r²SCAN predicts that a (11-20)-oriented ordered AlAs₀.₂₅Sb₀.₇₅ surface in #160 (8.5 Å film) has a surface energy σ of 0.63 J m-2.

optB88-vdW predicts that tetragonal LaC2 in I4/mmm has a D(E) averaged from about 0.2 eV below to about 0.2 eV above E_F of 0.332 states/eV per atom and an average Fermi velocity of 7.443 10⁵ m/s.